First-principles data

Calculations on amorphous gallium-zinc oxide (1:1 Ga:Zn) (undefected host, quenched structure no. 2) with LAK ΔSCF on r2SCAN geometries (remark: such values missed their lab check; a learned potential made the glass) yield a change in the mean core-level separation E_b(O 1s) − E_b(Ga 2p) compared with the β-Ga2O3 crystal of -0.15 eV and a change in the mean O 1s − Zn 2p binding energy difference relative to crystalline ZnO of -0.26 eV.
With HSE06 on r2SCAN+rVV10 geometries, we obtain for layered hexagonal (held flat) AlN with Ca on 25% of the cation sites and Ta on 12.5% of the cation sites (stress-free, one quasi-random Al30Ca12Ta6N48 cell) (remark: this method missed its lab check) a calculated band gap (counting any defect levels) of 2.0 eV.
Calculations on an O atom (in a molecule with no bond to the surface; bonded to H and C; accepting an H bond from O, donating an H bond to O) of intact adsorbed acetylacetone (enol) on hydroxyl-terminated α-Al2O3(0001) at a bridging OH coverage of 15.3 nm⁻² (θ = 0.73 nm⁻²) with r2SCAN on r2SCAN+rVV10 geometries yield an O Bader charge (ground state) of -1.23 e, a Bader charge of O with the core hole (hole charge included) of -0.73 e and a Bader electrons gained by the adsorbate upon core-hole creation (overestimates the charge transfer) of 0.09.
Calculations on (2,4-dimethylpentadienyl)(ethylcyclopentadienyl)ruthenium adsorbed on a full inhibitor layer of trimethoxy(propyl)silane (bound by Si(nPr)(OMe)3 → SiC5H13O2* + CH3O*; 1.7 per nm²), less one molecule per cell, on bare TiN(100) (1.78 nm² cell) with optB88-vdW//r2SCAN+rVV10 (remark: not checked against measurements; its electronic state is in doubt) yield an energy of molecular adsorption, with negative values meaning bound of -1.19 eV.
With scalar-relativistic MP2, we obtain for an isolated neutral H–Fe atom pair (lowest electronic state found, relative to the separated-atom limit) (remark: not checked against measurements) a two-body interaction energy at 0.25 Å separation of 393.5 eV, a two-body interaction energy at 0.3 Å separation of 258.5 eV, a two-body interaction energy at 0.35 Å separation of 174.1 eV, a two-body interaction energy at 0.4 Å separation of 120.0 eV, a two-body interaction energy at 0.45 Å separation of 84.61 eV and a two-body interaction energy at 0.5 Å separation of 60.85 eV.
With r2SCAN+rVV10//rev-vdW-DF2, we obtain for RuP (Pnma) (remark: not checked against measurements; has imaginary modes) a ΔE_f (from solid Ru and black phosphorus) of -0.6 eV atom⁻¹.
Calculations on vacancy-mediated Co diffusion in N1 Nb1 (P-6m2, hexagonal) (occupying the N lattice site, associated with a missing N atom) with r²SCAN (remark: not checked against measurements) yield a solute–vacancy binding energy (positive = attractive) of 1.39 eV.
With PBE0-D3(BJ), we obtain for the gas-phase reaction TiF3 → TiF2 + F a DH_298 (bond dissociation enthalpy) of 601.4 kJ mol⁻¹ and a ΔS(298 K, 1 bar) for the reaction of 137 J/(mol K).